Calculated properties

crystal, system, functional, remark, "energy of the transition state less that on the clean surface, both relative to the gas [eV]"
dissociation of adsorbed Mo((CH3)3CN)2Cl2 into Mo((CH3)3CN)2Cl* plus Cl* on molybdenum ((110) facet) preloaded with 11.4 Si per square nanometre, supercell area of 1.75 nm², optB88-vdW//rev-vdW-DF2, the same calculation in rev-vdW-DF2 missed its lab check on clean surfaces' barriers; the surface itself rearranges; the clean surface's value is doubtful, 3.04
reaction Ru(CH2CHCHCH2)(PhEt)* + O* → Ru(cyclo[C(CHCH3)CHCHCHCHCH])(CH2CHCHCH2)* + OH* on Ru(0001) precovered with 5.0 O per nm², "1.59 nm² cell, PhEt: ethylbenzene", r2SCAN+rVV10//rev-vdW-DF2, the same calculation in rev-vdW-DF2 missed its lab check on clean surfaces' barriers; the clean surface's cell may differ in width, 0.74